Computed values

When a Zn atom (bonded to 5 O; to 6 O without the defect; 2.33 Å from the defect) at an O vacancy (charge 0; the missing O was bonded to 4 Zn; nearest metals Zn at 1.4 Å, Zn at 1.6 Å, Zn at 1.7 Å, Zn at 2.3 Å and Zn at 3.1 Å) in amorphous ternary oxide containing indium and zinc in a mole ratio of 1 to 2 is calculated with r2SCAN meta-GGA (remark: not checked against measurements; a learned potential made the glass; with the core hole its sign may differ), the initial-state Zn 1s binding-energy shift (relative to its element's mean in the defect-free film) is 0.26 eV and the initial-state Zn 1s binding-energy shift (relative to the same atom without the defect) is 0.30 eV.
When interstitial H in amorphous In-Al-Zn oxide (In:Al:Zn = 3:1:2) (mean over samples, Fermi level at the conduction band minimum, against ½H2) is calculated with r2SCAN meta-GGA (remark: a learned potential made the glass; the activation energy is too high, to judge by measurements on In-Ga-Zn oxides), the lowest formation energy plus long-range migration barrier (charge +1) is 0.08 eV.
When a C–vacancy defect pair (C_As–V_As) in gallium monoarsenide (spin magnetic moments of 1 and 0 μB in charge states +1 and 0, respectively) is calculated with HSE06 hybrid DFT (remark: one charge is never the lowest (negative U); one vibration describes it poorly; such values missed their lab check), the effective phonon energy (charge +1, along the +1/0 configuration coordinate) is 9 meV, the Huang Rhys factor (charge 0, from the geometry of charge +1) is 55, the effective phonon energy (charge 0, along the +1/0 configuration coordinate) is 13 meV and the emission width at 0 K (electron capture at charge +1) is 0.13 eV.
We ran r2SCAN with semicore states on an O atom (bonded to 4 Zn at 1.95 to 2.07 Å) in amorphous oxide with a metal composition of In:Ga:Zn = 5:1:6 (sample 5, generated by quenching, no defect introduced) (remark: such values missed their lab check; a learned potential made the glass) and found that its quadrupole coupling C_Q of ¹⁷O is 2.04 MHz.
When the reaction Te-O + NH3 → Te-NH2 + H-O of one molecule with one Te-O bond in a-TeO2 (at one 1.84 Å bond picked for a low transition state, with the attacked Te bonded to 4 O, and the leaving O to 1 Te, in the product) is calculated with r2SCAN+rVV10 (remark: a learned potential made the glass; the attacked bond doesn't fully break), the Bader charge of the attacked Te is 2.33 e, the Bader charge of the leaving O is -1.20 e, the Bader charge of the molecule's N is -1.36 e and the Bader charge of the transferred H is 0.60 e.
When a C–Sc defect pair (C_O–Sc_Hf) in hafnium zirconate [Pc] (polar o-phase, (001) planes stacked Hf/Zr/Hf/Zr, q = -1, O site with 2 × d(Hf–O) of 2.04–2.13 Å and 1 × d(Zr–O) of 2.17 Å) is calculated with r2SCAN meta-GGA, the Bader charge of Hf (one atom 3.0 Å from the defect's centre) is 2.53 e, the Bader charge of O (mean over 2 atoms 3.1 Å from the defect's centre) is -1.31 e, the Bader charge of Zr (one atom 3.1 Å from the defect's centre) is 2.62 e, the Bader charge of O (one atom 3.5 Å from the defect's centre) is -1.32 e, the Bader charge of O (one atom 3.6 Å from the defect's centre) is -1.34 e and the Bader charge of O (one atom 3.8 Å from the defect's centre) is -1.34 e.
We ran RPBE on r2SCAN geometries on Pd substituting for W in amorphous W36Si14N50 (sample mean, one value per site) (remark: not checked against measurements; a learned potential made the glass; the glass settled further at some sites) and found that its substitution energy (against bulk Pd and bulk W) is 0.25 eV.
When a B–Mg defect pair (B_C–Mg_C) in diamond (carbon) (charge +1, spin 1, about C3v symmetry, nucleus: C with 4 C at 1.53 to 1.54 Å, 3.74 Å from the atom with the most spin, mean of 6 alike) is calculated with PBEsol on HSE06 geometries, the isotropic ¹³C hyperfine coupling a is 2.06 MHz, the axial ¹³C hyperfine coupling b (A∥ = a + 2b) is 0.80 MHz and the net spin on the atom (in its Voronoi cell) is 0.010 electrons.
We ran harmonic transition-state theory on optB88-vdW//rev-vdW-DF2 on the reaction MoCp2Cl2* → Mo(cyclo[CCHCHCHCH])CpCl2* + H* on Mo(110) precovered with 9.1 NH per nm² (supercell area of 1.75 nm²) (remark: the same calculation in rev-vdW-DF2 missed its lab check on clean surfaces' barriers; the layer rearranges into a higher form than its reference, and a lower one may exist; an adsorbed state may be short-lived; the layer has a lower arrangement that the search missed; the barrier may be too low, as DFT didn't follow the whole path; may be too fast, as any rise to the separated fragments isn't counted) and found that its log10 of the forward rate constant in s⁻¹ (200 °C) is 6.2, its log10 of the forward rate constant in s⁻¹ (300 °C) is 7.2 and its log10 of the forward rate constant in s⁻¹ (400 °C) is 7.8.
Experimentally, NbSi2 (P6222) has a work function of 4.2 eV. We ran r2SCAN meta-GGA on the (0001) surface plane of hexagonal niobium disilicide [P6_222] (19.7 Å slab model of the C40 structure, cut across an interlayer gap of 2.19 Å, niobium and silicon terminating both faces, geometry optimized in a (1×1) cell) (remark: r2SCAN probably overstates the clean faces' magnetism) and found that its work function is 4.0 eV.
When the band of the rock of CH3 bonded to C (the 2nd highest in wavenumber of 4 such; 4 modes per cell) at the reacting site after the step N-H* + Mo(NtBu)2(NMe2)2 → N-Mo(NtBu)2(NMe2)* + HNMe2 on β-Si3N4(0001) with 6.0 NH2 and 6.0 NH per nm² (1.5 nm² cell) is calculated with r2SCAN+rVV10 (remark: such values missed their lab check in r2SCAN+rVV10; the product may have lower forms), the harmonic wavenumber of the band's lowest mode is 1038 cm-1 and the harmonic wavenumber of the band's highest mode is 1045 cm-1.
When Pt thermal ALD on Pt(111) with Pt(acac)2 as precursor, O3 as first co-reactant and H2 as second co-reactant (doses: 10 Pa for 2 s then 100 Pa for 10 s then 100 Pa for 10 s, with 5 s purges, acac: acetylacetonate) is calculated with a mean-field microkinetic model on RPBE//rev-vdW-DF2 (worse than guessing on published processes) (remark: this model missed its lab check; the model has no sink for the precursor's carbon, so any that stays limits growth; etching; that may be false, as this functional puts deposition too far uphill; etching may be this functional's error), the net Pt growth per cycle (400 °C) is -6.2e+06 atoms/nm².